bare Ta(110), surface Ta atom (bonded to H and 10 Ta, and to C and Si of the adsorbate; 0.1 Å above the adsorbate-free surface's top heavy atom) beside reacted SiMe2(NMe2)2 (split into C4H12NSi (on Ta), C2H5N (on Ta) and H (on Ta)), coverage 0.81 per nm² by PBEsol ΔSCF on r²SCAN+rVV10 geometries (remark: its lab check passed, but had no case like this; other products may be lower) -> Ta 4f7/2 binding energy (referenced to the Fermi level, calibrated to one measured line) 22.09 eV, E$_{B}$(Ta 4f7/2) − E$_{B}$(substrate Ta 4f7/2) 0.53 eV